Calculated properties

* HZO (Pc, #7), S_O center, on the O site with 2 Hf + 2 Zr neighbours at a mean 2.19 Å, net spin 1 μB at charge +5 and 0 μB at charge +4, in a metastable form at charge +5: DD-r2SCAN (remark: it has rearranged away from the named sites; one charge is never the lowest (negative U); an unsure charge correction; a lower structure may be missing; the host itself traps this carrier about as well) transition level above valence band (+5/+4) 0.47 eV, transition level below conduction band (+5/+4) 5.86 eV
* cubic boron arsenide (F-43m, #216), H_i-As_B complex, charge +1, atom: B with 4 As at 2.06 to 2.08 Å, 3.4 Å from the defect: r2SCAN ΔSCF (remark: such values missed their lab check, which had only other elements; one k-point can split like atoms by about 0.3 eV) core-level B 1s binding-energy shift (relative to the perfect crystal) 0.48 eV, initial-state part of the B 1s shift (relative to the perfect crystal) 0.49 eV, final-state (screening) part of the B 1s shift (relative to the perfect crystal) -0.01 eV
* hexagonal La2O3 (P-3m1), F on O's site, on the O site with 6 La neighbours at a mean 2.73 Å, net spin 1 μB at charge 0 and 0 μB at charge -1, in a metastable form at charge -1: DD-r2SCAN (remark: from an extrapolated curve; such values missed their lab check) relaxation energy (charge -1, from the geometry of charge 0) 0.61 eV, Huang Rhys factor (charge -1, from the geometry of charge 0) 18
* tantalum disilicide (P6222, #180), Rh_Si center: optB86b-vdW on r2SCAN geometries (remark: not checked against measurements) solution energy (against bulk Rh and bulk Si) 0.62 eV
* amorphous HfO2 between Ti3AlC(001) electrodes, Al atom (bonded to 1 C at 2.17 Å, 5 Ti at 2.90 to 3.06 Å and 1 Hf at 3.33 Å; bonded to the added C; in the electrode's outer plane) at C on O's site (0.4 Å outside the electrode's outer plane) in a stack: LAK ΔSCF on r2SCAN geometries (remark: atoms' shifts narrowly missed their lab check; one small model of the interface; includes a wider rearrangement of the stack; atoms move off their sites; the stack's own moments are left out; the frozen core made Al's shifts 12% off in test molecules) core-level Al 2p binding-energy shift (relative to the same atom without the defect) -0.28 eV
* reaction HCOOH* → HCO* + OH* on Rh(111) precovered with 2.5 Me-amd per nm², 1.57 nm² cell, Me-amd: N,N'-dimethylacetamidinate: r2SCAN+rVV10//rev-vdW-DF2 (remark: not checked against measurements; the slab's lower magnetic state isn't used) reaction energy (each species adsorbed separately) -0.31 eV
* low-density amorphous InGaZnO4 (5.24 g/cm³), In atom (with a share of the trapped electrons; neighbours O at 2.10, 2.25, 2.26 and 2.30 Å; nearest metal In at 2.74 Å; 1.98 Å from the defect) at an O vacancy with one H 3.9 Å away (charge -1; as H on metal; the missing O was bonded to 2 In and 1 Ga; the metals nearest to the vacant site are In at 1.6 Å, In at 2.0 Å, In at 2.9 Å, In at 3.5 Å and Ga at 3.5 Å): r2SCAN meta-GGA (remark: not checked against measurements; a learned potential made the glass; metals trap two of the electrons, and in HSE06 such forms are almost never as stable as charge +1; without the cell's charged background, about 0.2 eV higher per unit of positive charge; with the core hole its sign may differ) initial-state In 1s binding-energy shift (relative to its element's mean in the defect-free film) 0.43 eV, initial-state In 1s binding-energy shift (relative to the same atom without the defect) 0.06 eV
* HiPr-amd adsorbed on Ni/Si-terminated NiSi(010) (axes b < a < c), HiPr-amd: N,N'-diisopropylacetamidine: detailed balance with unit sticking on optB88-vdW//rev-vdW-DF2 (remark: the same calculation in rev-vdW-DF2 missed its lab check on binding energies) log10 of the desorption rate constant in s⁻¹ (200 °C) -4.5, log10 of the desorption rate constant in s⁻¹ (300 °C) -0.2, log10 of the desorption rate constant in s⁻¹ (400 °C) 2.9
* amorphous In-Ga oxide (In:Ga = 3:1), O atom (bonded to 3 In; 2.28 Å from the defect) at an O vacancy holding two H (charge 0; as two H on metals; the missing O was bonded to 2 In and 2 Ga; nearest metals Ga at 1.8 Å, In at 2.3 Å, Ga at 2.5 Å, In at 2.6 Å and Ga at 3.5 Å): HSE06 on r2SCAN geometries (remark: such values missed their lab check; a learned potential made the glass) quadrupole coupling C_Q of ¹⁷O 6.55 MHz
* aluminum silicate model compound SiF3-OAl(OH)2(H2O) undergoing Si–O cleavage by HF2⁻ in aqueous medium, 3 further explicit waters, etchant at 1 mol/L, associative path: LC-ωPBE-D3(BJ)/SMD//B3LYP-D4 (remark: this method missed its lab check; in ωB97M-V/SMD it lies below a neighboring minimum, so is no barrier from that side; includes the metal's uptake of water; the metal may hold too few waters; forms with a further bridge, which can be much lower, were left out) Gibbs energy of the second transition state relative to the separated reactants (2 H transfers, 25 °C) -24.5 kJ/mol
* SiH3(NiPr2) on unpassivated GaN(10-10), coverage 1.01 per nm², intact: ωB97M-V//r2SCAN+rVV10 (remark: not checked against measurements; at best metastable, as a reacted form is lower in r2SCAN+rVV10) adsorption energy (negative if bound) -1.50 eV
* Pb2ZrTiO6 (R3m), Gd on Pb's site, on the 3a site with 9 O neighbours at a mean 2.77 Å: r2SCAN meta-GGA distance from the Gd atom to its nearest neighbour, O (charge +1) 2.39 Å, displacement of the Gd atom from the lattice site (charge +1) 0.06 Å
* amorphous Ga-Zn oxide (Ga:Zn = 1:5), Zn atom (bonded to 4 O; 2.50 Å from the defect) at an O vacancy holding two H (charge +2; as one H on metal and a hydroxyl; the missing O was bonded to 1 Ga and 3 Zn; nearest metals Ga at 1.7 Å, Zn at 2.1 Å, Zn at 2.1 Å, Zn at 2.3 Å and Zn at 3.4 Å): r2SCAN meta-GGA (remark: such values missed their lab check; a learned potential made the glass) quadrupole coupling C_Q of ⁶⁷Zn 27.1 MHz, field-gradient asymmetry η 0.66
* H diffusion along the coincidence interface of Cu(111) with Ta-terminated trigonal Ta2N(0001), matched at 13:9 surface cells, rotated by 13.9°, Ta2N strained by -1.2% and -1.2%: r2SCAN meta-GGA (remark: this method missed its lab check; an idealized interface) segregation energy from its most stable site in bulk Cu (negative if bound) -0.50 eV
* non-crystalline In-Ga oxide of metal composition In:Ga = 1:5, Ga atom (bonded to 5 O; 2.48 Å from the defect) at an O vacancy (charge +2; the missing O was bonded to 3 Ga; nearest metals Ga at 1.8 Å, Ga at 2.0 Å, Ga at 2.3 Å, Ga at 2.5 Å and Ga at 3.2 Å): r2SCAN meta-GGA (remark: such values missed their lab check; a learned potential made the glass; includes a lasting rearrangement of the glass) quadrupole coupling C_Q of ⁷¹Ga 22.5 MHz, field-gradient asymmetry η 0.28
* reaction Ru(C2H5)Cp(CO)2* → Ru(CH3CH)Cp(CO)2* + H* on Ru(10-11): harmonic transition-state theory on rev-vdW-DF2 (remark: this method missed its lab check on barriers; the barrier may be far too high, as the path may not begin at the reactant's lowest pose) log10 of the forward rate constant in s⁻¹ (200 °C) 7.5, log10 of the forward rate constant in s⁻¹ (300 °C) 8.6, log10 of the forward rate constant in s⁻¹ (400 °C) 9.4, log10 of the reaction probability per collision from the gas (300 °C) 0.0
* amorphous Zn2SiO4 with one added Co atom, charge +2, Fermi level at mid-gap, mean over cells' lowest sites: r2SCAN meta-GGA (remark: not checked against measurements; a learned potential made the glass) solution energy (against bulk Co) -0.59 eV, solution energy (against a free Co atom) -5.22 eV
* ferroelectric orthorhombic hafnium oxide, H_i-Ta_Hf complex, charge -3, spin 1/2, about C1 symmetry, nucleus: O with 3 Hf at 2.04 to 2.61 Å and 1 Ta at 2.11 Å, 2.11 Å from the atom with the most spin: HSE06 hybrid DFT (remark: the electron may be partly the host's own; the sign means little, as η is near 1) quadrupole coupling eQVzz/h of ¹⁷O 1.70 MHz, field-gradient asymmetry η 0.94
* gallium arsenide, V_Ga-C_As complex, net spin 2 μB at charge -2 and 1 μB at charge -3: r2SCAN meta-GGA (remark: the pair isn't bound at some charges; such values missed their lab check) emission width at 0 K (electron capture at charge -2) 0.11 eV, emission width at 0 K (hole capture at charge -3) 0.08 eV
* SiH(CH3)3 adsorbed on Ir(111) precovered with 7.8 Cl per nm², 1.03 nm² cell: RPBE//rev-vdW-DF2 (remark: the same calculation in rev-vdW-DF2 missed its lab check on clean surfaces; the search may have missed a lower arrangement of the layer) adsorption energy (negative if bound) 0.18 eV
* interstitially incorporated C close to where the Al2O3 film meets the 4H-SiC(0001) substrate, 0.6 Å into the amorphous Al2O3 from interface 2, the C face, (000-1), of 4H-SiC against Al2O3, bonded to 1 C + 1 O at charge +2, bonded to 1 Al + 1 C + 1 O at charge -4: TASK (remark: one site in one model; a metastable level in HSE06; includes a wider rearrangement of the stack; not converged with the cell's size; the same calculation in HSE06 missed its lab check) transition level above valence band of 4H-SiC (-1/-2) 0.80 eV, transition level above valence band of 4H-SiC (-2/-3) 1.31 eV, transition level above valence band of 4H-SiC (-3/-4) 1.10 eV
* SiHBr2(ads) → SiBr2(ads) + H(ads) on Si-terminated Mo5Si3(110): RPBE//rev-vdW-DF2 activation barrier from the adsorbed reactant 0.72 eV
* zincblende SiGe, V_Si-Sb_Si complex, an ordered alloy, net spin 0 μB at charge +1 and 1 μB at charge 0: HISS (remark: the same atoms are lower as another defect; a lower electronic state was found; the spin is unsure; from an extrapolated curve; such barriers missed their lab check, and real ones can be far lower) classical capture barrier from the configuration-coordinate curves (electron capture at charge +1) 1.11 eV, classical capture barrier from the configuration-coordinate curves (hole capture at charge 0) 0.20 eV
* aluminum (Fm-3m, #225), Ru_Al + O_i defect complex, 108-site supercell: PBEsol on rescaled r2SCAN geometries (remark: not checked against measurements; may not be converged with the k-mesh) binding energy (of the most stable configuration found, positive if they attract) 0.043 eV